Computed values

amorphous InGaZnO4, O vacancy (charge +1; the missing O was bonded to 2 In and 2 Ga; nearest metals In at 2.0 Å, Ga at 2.1 Å, Ga at 2.3 Å, In at 2.6 Å and Zn at 2.9 Å); LAK on r²SCAN geometries (remark: not checked against measurements; a learned potential made the glass; it may ionize in a larger cell; this form is never the stable one in HSE06); square root of the second central moment of the full EPR spectrum due to In, Ga and H hyperfine interactions: 182.4 mT; overall ESR hyperfine broadening from In, Ga and H nuclei (standard deviation σ, single dominant nucleus excluded): 22.8 mT; spin-density participation ratio normalised to a cell of about 170 atoms: 0.071
initially bare AlN(10-10), after replacing 4.3 N per nm² by 3 Br each, removal of one surface atom as AlBr3(g), 0.93 nm² cell; RPBE//r²SCAN+rVV10 (remark: not checked against measurements; a rebuilt layer, which a real surface needn't reach; an upper bound); minimum removal energy over the sites sampled, any ligands coming from the surface: -0.22 eV
L12 Al3Sc in Pm-3m, Re on Al's site; GGA-PBEsol (remark: not checked against measurements); algebraically smallest eigenvalue of Pij, the elastic dipole tensor (positive if the crystal expands): -1.6 eV; P2, elastic dipole tensor eigenvalue with P1 ≤ P2 ≤ P3 (positive for expansion): -1.6 eV; elastic dipole tensor, max. principal value (> 0 for expansion): 0.8 eV
180° domain wall on (010) in ferroelectric orthorhombic Pca2_1 HfO2 with Al substituted for Hf at the wall, defect at (0, 0, 0) of the nonpolar prototype cell, charge state -1, one per 53 Å² of a wall that preserves the tetragonal pattern and polar-layer registry; HSE06 on r²SCAN+rVV10 geometries (remark: not checked against measurements; uncorrected for its images' field, which can attract the wall); abs(E_domain 1 − E_domain 2) of the defect: 0.001 eV
tetragonal CuAuSn in I4/mmm, #139, after r2SCAN structural relaxation; HSE; ⟨vF⟩: 13.6 ×10⁵ m/s
e + C2F5Br → F + CF2BrCF2+ + 2e (dissociative ionization, gas phase), parent molecule: bromopentafluoroethane; CCSD(T)//ωB97X-D3(BJ); 0 K thermochemical limit for the reaction: 14.10 eV
MoO2Br2/Mo(110); detailed balance with unit sticking on rev-vdW-DF2 (remark: this method missed its lab check on binding energies); log10 of the rate constant for desorption in s⁻¹ at 200 °C: -39.0; log10 of the rate constant for desorption in s⁻¹ at 300 °C: -29.1; log10 of the rate constant for desorption in s⁻¹ at 400 °C: -22.1
a-SiO2 with 4.1 F atoms/nm², etch step (*O)2SiF2 + FNO(g) → (*O)SiF3 + *ONO (FNO breaking the Si-O back bond), reacting Si: initial d(Si-F) = 1.56, 1.58 Å, d(Si-O) = 1.60, 1.61 Å, 1.61 Å bond broken, 1.45 nm² supercell; transition-state theory on HSE06-D3(BJ)//r²SCAN+rVV10 with a ωB97M-V cluster correction (remark: r2SCAN+rVV10 missed its lab check on barriers; a lower path may exist; one patch of a glass that a learned potential made; one site of one small amorphous model; the surface is metastable, as it has a lower form); decadic logarithm of the barrier-crossing frequency per vacant site in s⁻¹ from the gas at 1 Torr and 25 °C: -2.8; decadic logarithm of the barrier-crossing frequency per vacant site in s⁻¹ from the gas at 1 Torr and 250 °C: -1.1; decadic logarithm of the barrier-crossing frequency per vacant site in s⁻¹ from the gas at 1 Torr and 600 °C: 0.0; log10 of the rate constant in s⁻¹ for reaction from the adsorbed state at 25 °C: 3.8; log10 of the rate constant in s⁻¹ for reaction from the adsorbed state at 250 °C: 6.8; log10 of the rate constant in s⁻¹ for reaction from the adsorbed state at 600 °C: 8.5
gaseous aluminium trichloride dimer (Al2Cl6), Cl atom (bonded to Al; one of 4 alike), single molecule in vacuum; PBEsol ΔSCF on r²SCAN+rVV10 geometries (remark: its lab check passed, but lacked some of these elements); Cl 2p3/2 core ionization energy (vacuum-level reference, calibrated using one measured peak): 206.16 eV; Cl 2p3/2 binding energy shift relative to Cl bonded to H in gas-phase HCl: -1.23 eV
free-standing slab model of the anatase (I41/amd) TiO2 (101) surface containing 4 cation layers, 1 adsorbed NH3 per face in a 2×1 cell (39 Å²); PBEsol on r²SCAN+rVV10 geometries (remark: not checked against measurements); surface energy σ (mean of both faces, relative to the crystal and free NH3 at 0 K): 0.2 J m-2; ΔE_ads per NH3 vs. the bare slab (exothermic if negative): -1.008 eV
Ru–ring bond cleavage in adsorbed Ru(cyclo[C(CHCH3)CHCHCHCHCH]) on Ru(10-11), giving Ru* and cyclo[C(CHCH3)CHCHCHCHCH]*; rev-vdW-DF2 (remark: this method missed its lab check; close to its periodic image, so may depend on the cell's size); activation barrier relative to the adsorbed reactant: 1.11 eV
Si0.5Ge0.5(100)-(2×1), with one H on each dimer atom, surface Si atom (bonded to 3 Ge, and to Si of the adsorbate; 0.1 Å above the adsorbate-free surface's top heavy atom) beside the adsorbed product of the step Si-H* + SiMe3(NMe2) → Si-SiMe3* + HNMe2, coverage 0.82 per nm²; HSE06 ΔSCF on r²SCAN+rVV10 geometries (remark: its lab check passed, but had no case like this; one random arrangement of the alloy; the product may have lower forms); EB(Si 2p3/2) (adsorbate-free surface E_vac = 0, calibrated to one experimental line): 103.88 eV; Si 2p3/2 chemical shift referenced to the substrate's own Si 2p3/2 line: -0.12 eV
amorphous indium gallium zinc oxide (In:Ga:Zn = 4:1:1 in atomic ratio) with interstitial hydrogen, defect charge -1, H bridging Ga and Zn at 1.60 and 1.84 Å respectively, H to nearest O 2.45 Å; r²SCAN (remark: a learned potential made the glass; this method's wavenumbers just missed their lab check); highest-frequency H vibrational mode (harmonic): 1802 cm-1; Bader charge of H: -0.45 e
amorphous indium zinc oxide with an atomic In:Zn ratio of 1:5, O atom (bonded to 4 Zn; 3.04 Å from the defect) at an O vacancy holding two H (charge +2; as one H on metal and a hydroxyl; the missing O was bonded to 1 In and 3 Zn; nearest metals Zn at 1.9 Å, Zn at 2.2 Å, In at 2.3 Å, Zn at 2.8 Å and Zn at 3.1 Å); r²SCAN (remark: not checked against measurements; a learned potential made the glass; without the cell's charged background, about 0.2 eV higher per unit of positive charge; with the core hole its sign may differ); O 1s XPS binding energy shift (initial-state approximation) referenced to the mean of all O sites in the defect-free film: 0.06 eV; O 1s BE shift (initial state only, same atom, defective minus pristine): 0.32 eV
gaseous Ga(OEt)2, name: diethoxogallium; ωB97M-V//ωB97X-D3(BJ); E(cation, optimized) − E(cation, neutral geometry): -1.24 eV; energy change of the anion on relaxation from the neutral geometry: -0.64 eV
the reaction AlCpCl2* → AlCpCl* + Cl* on Al/Co-terminated CoAl(110); optB88-vdW//rev-vdW-DF2 (remark: the same calculation in rev-vdW-DF2 missed its lab check); activation barrier relative to the adsorbed reactant: 0.10 eV; transition-state energy relative to the gas-phase reactant: -2.90 eV
cleavage of adsorbed Si3H8 into adsorbed SiH3SiHSiH3 and one H adatom on the Si-terminated (021) face of TiSi2 in the C49 structure (lattice constants ordered a < c < b); harmonic transition-state theory on rev-vdW-DF2 (remark: this method missed its lab check on barriers; further bonds break past the saddle); log₁₀(k_−1/s⁻¹), reverse step, per site with θ = 1 for each reacting adsorbate, T = 300 °C: 5.1; log10 of the reactive sticking coefficient at 300 °C: 0.0
monoclinic HfO2, defect pair of a F-for-O substitution and a vacant O site, charge 0, spin 1/2, on the O site with 4 Hf at a mean 2.20 Å and the O site with 3 Hf at a mean 2.08 Å, about C1 symmetry, nucleus: Hf with 7 O at 2.04 to 2.27 Å, 3.57 Å from the atom with the most spin; HSE (remark: hardly checked against measurements for such a metal; the orbital term is left out, and may be large; the isotropic part lacks core polarization); A_iso(¹⁷⁷Hf): 9.11 MHz; ¹⁷⁷Hf dipolar HFC A_dip (A∥ = A_iso + 2A_dip): -0.33 MHz
pair of neutral Cd and Hf atoms in vacuum, lowest electronic state found, unrestricted calculation; scalar-relativistic r²SCAN (remark: spin-contaminated, so the true ground state's may differ); net number of unpaired spins at a separation of 2.2 Å: 2; net number of unpaired spins at a separation of 2.4 Å: 2
bare (110) face of tungsten, acetylacetone (enol) adsorbed, 1.13 nm² surface unit cell; r²SCAN+rVV10; molecular ΔE_ads (negative for binding): -3.12 eV
gas-phase dissociative electron attachment e⁻ + CoCl2(NHMe2) → CoCl2⁻ + HNMe2; ωB97M-V//ωB97X-D3(BJ) (remark: not checked against measurements); 0 K thermochemical limit for the reaction: -1.24 eV
cubic Ir in Fm-3m, #225, substitutional La dopant; RPBE + defect scattering theory; specific residual resistivity (dilute limit): 4.49 μΩ cm per at.%
Al(110) + 6.7 F/nm² (adsorbed on the bare surface), surface unit cell of 0.90 nm²; r²SCAN+rVV10 (remark: a rebuilt layer, which a real surface needn't reach; from a provisional projection); ⟨ICOHP⟩ of F–Al bonds, added F bound to 2 Al: -4.68 eV; avg. F-Al bond order from ICOBI, added F on 2 Al: 0.36
unimolecular gas-phase decomposition of GaH(NH3) to GaH + NH3; r²SCAN-D4//ωB97X-D3(BJ) (remark: not checked against measurements); ΔE_diss(0 K): 0.46 eV
fluorine-passivated Si(100)-2×1 surface with a single F on every dimer atom, C atom (in C5H13AlO; bonded to 3 H and C; one of 2 alike) of reacted AlMe2(OiPr) (turned into C5H13AlFO (with F from the slab, on Si)), at a coverage of 0.85/nm²; PBEsol ΔSCF on r²SCAN+rVV10 geometries (remark: not checked against measurements; other products may be lower); C 1s core-level shift with respect to C bound to 3 H and one C in gas-phase dimethylaluminum isopropoxide (DMAI): 0.38 eV
a-Si3N4 with 4.3 NH2/nm² and 4.3 NH/nm², etch step (*N)2SiF2 + HF(g) → (*N)SiF3 + *NH (HF breaking the Si-N back bond; once the site has reacted with 1 HF), reacting Si: initial d(Si-F) = 1.59, 1.61 Å, d(Si-N) = 1.73, 1.75 Å, 1.73 Å bond broken, 1.16 nm² supercell; r²SCAN+rVV10 (remark: one patch of a glass that a learned potential made; one site of one small amorphous model; the surface is metastable, as it has a lower form); E_HOMO (slab, before reaction, vs. vacuum): -4.89 eV; lowest unoccupied orbital energy of the initial slab on the absolute vacuum scale: -0.87 eV
gas-phase ion-pair formation e⁻ + SnCp(OH) → SnCp⁺ + OH⁻ + e⁻; r²SCAN-D4//ωB97X-D3(BJ) (remark: not checked against measurements); 0 K thermochemical limit for the reaction: 7.57 eV
trigonally bonded (sp²) a-BN, one Ar atom, at one supercell's bottleneck, ringed by 9 B and 9 N atoms and centred 2.13 Å from the nearest atom of the empty host, with a closest Ar–N contact of 2.53 Å; rev-vdW-DF2 on r²SCAN+rVV10 geometries (remark: not checked against measurements; the glass is a bond-switching model; bonds of the glass change); permeation energy barrier ΔE_perm (top of the easiest pathway through the glass, with the free gas as zero): 1.52 eV
aqueous conversion of [WO2(C6H4O2)(OH)(H2O)]⁻ (distorted octahedral, singlet, ligand bound by 2 phenolic O) to [WO2(C6H4O2)(OH)]⁻ (trigonal bipyramidal, singlet, ligand bound by 2 phenolic O), balanced by liquid water; ligand, in any protonation state: catecholate; PBE0-D3(BJ)/SMD//B3LYP-D4 with no outer waters (remark: not checked against measurements); standard Gibbs free energy change at 25 °C: -8.3 kJ mol⁻¹
the gas-phase ion-pair formation e⁻ + Ta(NMe2)4 → Ta(NMe2)3⁺ + NMe2⁻ + e⁻; r²SCAN-D4//ωB97X-D3(BJ) (remark: not checked against measurements); 0 K thermochemical limit for the reaction: 7.80 eV
gaseous pentakis(dimethylamido)tantalum (Ta(NMe2)5), N atom (bonded to 2 C and Ta; N-C 1.45 Å, N-Ta 1.98 Å), single molecule in vacuum; r²SCAN on r²SCAN+rVV10 geometries; Bader atomic charge q(N) in the electronic ground state: -1.29 e; N Bader charge (core-hole state, incl. hole charge): -1.19 e
polar Pca2₁ phase of ZrO2 with 6.25 cat.% Sc and compensating vacancies on 1.56% of O sites, (001) film with εxx = εyy = -2% in the film plane, one Zr30Sc2O63 SQS supercell, homogeneous reversal, former spacer layers carrying the polarization afterwards and former polar layers acting as spacers; r²SCAN (remark: the same calculation in r2SCAN+rVV10 missed its lab check; real films switch at far lower fields); ideal coercive field from the steepest point of the switching energy profile, forward: 8.3 MV/cm; intrinsic Ec from the steepest slope of the path (backward): 7.0 MV/cm